Computed values

| crystal | space group | method | result |
|---|---|---|---|
| monoclinic Ba3Sn2O5(OH)4 | C2/m | r2SCAN+rVV10 | calculated minimum vertical gap between the valence and conduction bands 3.27 eV |
| half-Heusler LuNiBi | - | r2SCAN | D_calc 11.47 g/cc; decomposition energy (negative if stable) -83 meV atom⁻¹; cohesive energy Ec 4.45 eV per atom |